Calculated properties

We ran transition-state theory on RPBE//r2SCAN+rVV10 on the etch step (*O)SiF3 + HF(g) + NH3(g) → *OH + NH3(g) + SiF4(g) (HF breaking the last Si-O back bond, with NH3 as the proton's relay; once the site has reacted with 2 HF) on α-quartz SiO₂(101̄0) with 7.6 vicinal silanols per nm² (1.31 nm² cell) (remark: r2SCAN+rVV10 missed its lab check on barriers; a higher saddle may lie on the way; a proton is already shared or passed in the adsorbed state) and found that its log10 of the rate constant of crossing the barrier in s⁻¹ (from the adsorbed state, 25 °C) is -11.6, its log10 of the rate constant of crossing the barrier in s⁻¹ (from the adsorbed state, 250 °C) is -1.1 and its log10 of the rate constant of crossing the barrier in s⁻¹ (from the adsorbed state, 600 °C) is 4.4.